Within TASK, Mg_Ga near the Al$_2$O$_3$/GaN(0001) interface (depth 0.6 Å in the GaN, Ga-polar (0001) face against Al$_2$O$_3$, interface 1) (remark: one site in one model; one charge is only metastable; the same calculation in HSE06 missed its lab check) is found to have an E$_t$ − E$_v$ (0/-1), GaN of -0.02 eV.